First-principles data

With r2SCAN+rVV10, we obtain for ordered Mg₀.₅Zn₀.₅O in P-4m2, #115 an E_f of -2.26 eV per atom.